Calculated properties

Formula	Space group	System	Method	Remark	Formation enthalpy [eV atom⁻¹]	observed
ScBi₂SbTe₆	Pm, no. 6	-	rVV10	-	-0.43	-
Pt₄S₂Se₃Te₃	Cm, no. 8	two-dimensional structure, 1 layer thick	r2SCAN+D3(BJ)	-	-0.35	-
NbTi₂Sn₂S₁₀	C2/m, no. 12	two-dimensional structure, 1 layer thick	r2SCAN+SOC	doubtful: it includes the strain energy of another functional's geometry	-0.99	-
K2CuNbSe4	Fddd	-	BEEF-vdW	doubtful: it includes the strain energy of another functional's geometry	-0.96	-
Ta₂NbGe₂	P4/mbm, no. 127	-	SevenNet-0 (machine-learned potential)	-	-0.37	-
HfZr2SnO8	P-42m	-	TM	-	-3.12	-
Y₂NiZn	Fm-3m, no. 225	-	DFT (LDA)	doubtful: it includes the strain energy of another functional's geometry	-0.27	-
beta-Sr₂SiO₄	P2₁/c, no. 14	-	BLYP	doubtful: it includes the strain energy of another functional's geometry	-3.14	formation enthalpy -2329 kJ/mol (monoclinic)
Pd₅SnTeSe	Cmmm, no. 65	-	rev-vdW-DF2	-	-0.40	-
TaNbSbO₇F	Amm2, no. 38	-	DFT (r2SCAN)	-	-2.64	-
Rh₄Pt₅	I4/mmm, no. 139	-	PET-OMAD-S (machine-learned potential)	-	-0.03	-
CaNi₂Cu₄	I4/mmm, no. 139	-	vdW-DF-cx	doubtful: it includes the strain energy of another functional's geometry	-0.04	-
CdZn₄S₂Te₃	Cm, no. 8	-	hybrid DFT (HSE06)	-	-0.70	-
Sc6AlN7	Immm	-	DFT (r2SCAN)	-	-2.03	-
MgBePb₂As₄	I-4, no. 82	-	mBEEF	-	-0.19	-
BaAgP	P6₃/mmc, no. 194	-	SevenNet-l3i5 (machine-learned potential)	-	-0.76	-
In₄Se₃S	P1, no. 1	-	r2SCAN+D3(BJ)	-	-0.67	-
Ti₂TaIr	P4/mmm, no. 123	-	PET-OMAD-S (machine-learned potential)	-	-0.49	-
Ba₅Ag	P4/mmm, no. 123	-	OFR2	doubtful: it includes the strain energy of another functional's geometry	-0.04	-
CsKAs₃	Fmmm, no. 69	-	hybrid DFT (HSE06)	-	-0.48	-
Rb₃OI	P6₃/mmc, no. 194	-	MACE-MPA-0 (machine-learned potential)	-	-1.31	-
NbSe₂IBr	P-1, no. 2	-	MACE-MPA-0+D3(BJ) (machine-learned potential)	-	-0.86	-
Fe₃Ni₄Pd	Cmmm, no. 65	-	PET-OMat-S (machine-learned potential)	-	-0.05	-
Ti₄MoIr₃	I4/mmm, no. 139	-	DFT (PBEsol)	-	-0.79	-
Pd₃Se₄	C2/m, no. 12	-	DFT (PBEsol)	-	-0.32	-
Cd₅S₃Se₂	Imm2, no. 44	-	r2SCAN+D4	doubtful: it includes the strain energy of another functional's geometry	-0.79	-
CrPt5	P4/mmm	-	PET-OMat-S (machine-learned potential)	-	-0.13	-
SnGeTe2	Cm	-	optB86b-vdW	doubtful: it includes the strain energy of another functional's geometry	-0.22	-
CaPdSn₂	Cmcm, no. 63	-	DFT (PBEsol)	-	-0.72	-
SrAsH	P2₁/m, no. 11	-	PET-OMat-S (machine-learned potential)	-	-0.72	-
BaAgInP₂	C2/m, no. 12	-	PET-OMat-S (machine-learned potential)	-	-0.47	-
NiNb₂S₄Se₂	C2/m, no. 12	-	DFT (PBEsol)	doubtful: it includes the strain energy of another functional's geometry	-0.87	-